DFT results

formula, case, theory, remark, result
"initially bare amorphous InGaZnO4, after replacing 1.7 O per nm² by 2 F each", "reaction O(surface) + 2 HF(g) → 2 F(surface) + H2O(g), 1.16 nm² cell", r2SCAN+rVV10, not checked against measurements; one patch of a glass that a learned potential made, mean reaction energy (from zero up to this coverage) -2.13 eV; mean reaction energy (from 0.9 per nm² up to this coverage) -2.06 eV
compacted amorphous SiO2, "one CO2 molecule, at rest in the deepest energy well of a single cell, centered 2.01 Å from the closest atom of the undisturbed matrix, with a closest contact of 2.47 Å between C and O", r2SCAN+rVV10, the glass is a bond-switching model, harmonic wavenumber of the guest with the glass held still (7th highest mode) 190 cm-1; harmonic wavenumber of the guest with the glass held still (8th highest mode) 150 cm-1; harmonic wavenumber of the guest with the glass held still (9th highest mode) 90 cm-1